Simulation summary

| crystal | symmetry | functional | near-Fermi-level density of states (DOS, window half-width ≈ 0.2 eV) [states/eV per atom] |
|---|---|---|---|
| Ta₅W₄Pd | P4/mmm | HSE06 | 0.564 |